Simulation summary

At the HSE06 level, K8SrCaW4ReO20(AsO4) in R3 shows a formation energy per atom of -2.2 eV/atom. According to HSE06, AcBiOF4 in P3m1 has a computed Eg (direct) of 6.70 eV. At the PBEsol+DMFT at 600 K, paramagnetic level, Mg2V3S5 in C2/m (double counting: following, bands: pbesol, kelvin: 600) shows a DMFT band gap in the paramagnetic phase of 1.6 eV, a largest PM-state long-lived site magnetic moment along one axis calculated with DMFT of 2.92 Bohr magnetons and a largest equal-time local moment along one axis in DMFT of 3.05 Bohr magnetons. At the r²SCAN+rVV10 level, HfRu2Se6 in C2/m shows a ρ of 7.12 g/cm³, an E_compound − E_competing phases of 169 meV atom⁻¹ and a cohesive energy Ec of 4.74 eV/atom.